PaB4 (P4/mbm) was studied in DFT-r2SCAN, where its ΔHf equals -0.64 eV per atom.
Nb2VGa2 (P4/mbm) was studied in r2SCAN+rVV10, where its ΔHf equals -0.36 eV per atom.
Within r2SCAN+U, Ra2SrMoO6 (I4/m) is found to have a ΔHf of -2.79 eV per atom.
Within DFT-HSE06, Li3Nb4Ru3RhGe4 (P-43m) is found to have a ΔHf of -0.64 eV per atom.
Cd4SeS3 (I-42m) was studied in DFT-HSE06, where its ΔHf equals -0.77 eV per atom.
Within r2SCAN+U, HgNpO4 (Immm) is found to have a ΔHf of -2.01 eV per atom.
Within r2SCAN+U, NiAs2O6 (P-31m) is found to have a ΔHf of -1.42 eV per atom.
Within DFT-PBEsol, MgCoIn2 (P42/mnm) is found to have a ΔHf of -0.12 eV per atom.